First-principles data

With PBEsol, we obtain for Si diffusion along the coincidence interface of W(001) with TiN(001) (8:9 lattice match, 45° rotation, strains of -0.2% and -0.2% in TiN) (remark: the same calculation in r2SCAN missed its lab check; an idealized interface) a migration energy of the Si–vacancy pair on W sites along [010] of 2.69 eV, a migration energy of the Si–vacancy pair on W sites along [-100] of 2.69 eV, an activation energy for migration of the Si interstitial or interstitialcy along [010] of 3.29 eV and an activation energy for migration of the Si interstitial or interstitialcy along [-100] of 3.21 eV.